DFT results

Within MACE-MPA-0 (machine-learned potential), CdMg2S6Zn3 (space group P31m) is found to have a bulk modulus B of 61 GPa.
Within MACE-MPA-0 (machine-learned potential), Co4Sb2Sc (space group P42/mnm) is found to have a bulk modulus B of 143 GPa.
RuSc6SeTe (space group P-6) was studied in PET-OMAD-S (machine-learned potential), where its bulk modulus B equals 74 GPa.
Within MACE-MPA-0 (machine-learned potential), HfIr2Y (space group Immm) (remark: doubtful) is found to have a bulk modulus B of 166 GPa.
Within GGA-PBEsol, Li2MgN2Zn (space group R3m) is found to have a bulk modulus B of 112 GPa.
NbO5V (space group P21/m) was studied in CHGNet 0.3.0 (machine-learned potential), where its bulk modulus B equals 102 GPa.
Within GGA-PBEsol, Ca2ZnNSb (space group P4/mmm) is found to have a bulk modulus B of 70 GPa.
AsGaInP (space group P1) was studied in r²SCAN, where its bulk modulus B equals 64 GPa.
Ga3Ir2RhZr3 (space group P-62m) was studied in GGA-PBEsol, where its bulk modulus B equals 177 GPa.
Within GGA-PBEsol, AuNiSb (space group F-43m) is found to have a bulk modulus B of 128 GPa.
Within SevenNet-0 (machine-learned potential), O16Ti3W5 (space group P1) (remark: doubtful: it relaxed to a cell whose proportions differ from the given one's by over 8%) is found to have a bulk modulus B of 160 GPa.
Within GGA-PBEsol, CdInLiSe3 (space group P1) is found to have a bulk modulus B of 37 GPa.